hybrid DFT (HSE06) predicts that tetragonal Cs3AuI2 (I4/mmm, No. 139) has a minimum optical phonon frequency ω_min at the Γ point (imaginary modes negative) of 16.83 cm⁻¹.
MACE-MPA-0 (machine-learned potential) gives VW3 (Fm-3m) a volume per atom of 15.5 A^3/atom.
DFT (PBEsol) predicts that orthorhombic In3Al2P4Sb (Imm2, No. 44) (under uniaxial strain of -0.8% in the [100] direction) has a volume per atom of 24.8 A^3/atom.
HSE12s predicts that rhombohedral MoGeO2 (R-3m, No. 166) (under uniaxial strain of -1% in the [11-20] direction) has a volume per atom of 11.3 A^3/atom.
vdW-DF3-opt2 gives V6Pd2CuAu (Amm2) (-3% uniaxial strain along [001]) a volume per atom of 13.7 A^3/atom.
DFT-LDA gives double perovskite Ba2ScSbO6 a ΔEf of -3.07 eV/atom.
PET-OMat-S (machine-learned potential) predicts that tetragonal CrNi4 (I4/m, No. 87) has a ΔEf of -0.02 eV/atom.
DFT (r2SCAN) gives tetragonal Ti2WIn (P4/mmm, No. 123) (under uniaxial strain of +3% in the [110] direction) a unit cell dimension a of 3.333 angstrom, a c-axis lattice parameter of 6.346 angstrom, a mass density of 9.294 g cm⁻³, a nearest-neighbor distance averaged over all atoms of 2.762 angstrom, a shortest bond length from In to its first coordination sphere of 2.908 angstrom and a maximum first-shell bond length around indium of 3.333 angstrom.
hybrid DFT (HSE06) gives cubic Ga3AlSb4 (P-43m, No. 215) (at a pressure of 4 GPa) a calculated electronic band gap of 1.20 eV.
PET-MAD-S 1.6 (machine-learned potential) predicts that tetragonal Sc3MgAg2 (P4/mmm, No. 123) has a minimum optical phonon frequency ω_min at the Γ point (imaginary modes negative) of 73.48 cm⁻¹.
DFT (PBEsol) gives hexagonal Mg2LaHgP3 (P63/mmc, No. 194) a volume per atom of 23.5 A^3/atom.
DFT (r2SCAN) gives cubic NaMgBi (F-43m, No. 216) a volume per atom of 29.4 A^3/atom.
DFT-LDA gives Ag2Al2TeSe3 (C2) a ΔEf of -0.50 eV/atom.
DFT (r2SCAN) gives CaRu2SiGe (I4mm) a ΔEf of -0.68 eV/atom.
r2SCAN+rVV10 gives monoclinic TiPtS2Se2 (C2/m, No. 12) (in the SnPtS2Se2 lattice) a minimum optical phonon frequency ω_min at the Γ point (imaginary modes negative) of -138.1 cm⁻¹.
RPA@r2SCAN gives hexagonal Ti2InO (P63/mmc, No. 194) a ΔEf of -1.39 eV/atom.
Tersoff (force field) predicts that orthorhombic tridymite (SiO2) (C2221) (-1% biaxial strain in the (001) plane) has a total energy per atom referenced to zero strain of 1.389 meV per atom and an avg. in-plane stress (+ = tension) of -1.416 GPa.
PET-OMAD-S (machine-learned potential) predicts that orthorhombic Zr3N2O3 (Cmcm, No. 63) has a volume per atom of 14.1 A^3/atom.
TM predicts that trigonal MgLaNi2As2 (P-3m1, No. 164) has a ΔEf of -0.83 eV/atom.
HSE06+D3(BJ) gives monoclinic Sn2PtS4Se2 (C2/m, No. 12) (-0.5% (100) biaxial strain) a calculated electronic band gap of 1.18 eV.
DFT-LDA predicts that hexagonal Cu3Sn (P63/mmc, No. 194) (-1% (0001) biaxial strain) (remark: doubtful) has a N(E) within ~0.2 eV of EF of 0.280 states/eV per atom and a total energy per atom referenced to zero strain of 1.800 meV per atom.
DFT (r2SCAN) gives monoclinic CaV2O6 (C2/m, No. 12) a minimum optical phonon frequency ω_min at the Γ point (imaginary modes negative) of 113.6 cm⁻¹, a mean high-frequency relative permittivity of 3.735 and a direction-averaged n(0) of 1.933.
DFT (PBEsol) predicts that triclinic Mg3Zn3S2Te4 (P1, No. 1) has a ΔEf of -0.72 eV/atom.
RS-DDH predicts that cubic SrCa3O4 (Pm-3m, No. 221) (+1% (001) biaxial strain) has a calculated electronic band gap of 5.97 eV.
DFT-LDA predicts that monoclinic MoWGe2Si2 (C2/m, No. 12) has a calculated electronic band gap of 0.00 eV.
HISS+SOC gives monoclinic MgSe (P21/m, No. 11) (at a pressure of 1.5 GPa) a calculated smallest valence-to-conduction band gap at the same k-point of 3.132 eV. In the lab, MgSe (zincblende, F-43m) at ambient pressure shows a band gap of 4.0 eV.
N12 gives rhombohedral Zr2GaC (R-3m, No. 166) a N(E) within ~0.2 eV of EF of 0.335 states/eV per atom, a Fermi velocity averaged over the Fermi surface of 5.109 10⁵ m/s, a polarization-averaged intraband plasma energy of 4.083 eV, a Drude ħω_p (ab-plane component) of 4.650 eV, an unscreened plasma frequency along c of 2.601 eV and a direction-averaged ρλ of 17.21 10⁻¹⁶ Ω m².
DFT (r2SCAN) predicts that rhombohedral BaGa2B2O7 (R32, No. 155) has an electron band mass of 0.56 mₑ.
DFT-LDA gives MgTaRuIr (F-43m) a minimum optical phonon frequency ω_min at the Γ point (imaginary modes negative) of 159.0 cm⁻¹.
DFT (r2SCAN) predicts that rhombohedral CdHg2Zn2Se5 (R3m, No. 160) has a mass density of 6.499 g cm⁻³, a nearest-neighbor distance averaged over all atoms of 2.538 angstrom, a unit cell dimension a of 4.202 angstrom, a c-axis lattice parameter of 52.08 angstrom and a mean bond length between the Se site and its 4 nearest neighbours of 2.587 angstrom.
PET-OMat-S (machine-learned potential) predicts that trigonal CdHg4Zn3S8 (P3m1, No. 156) (remark: without LO-TO splitting) has a highest-frequency Γ mode without LO–TO splitting of 312 cm⁻¹.
DFT-LDA gives monoclinic Te2PtS6 (C2/m, No. 12) (remark: doubtful: it includes the strain energy of another functional's geometry) a ΔEf of -0.19 eV/atom.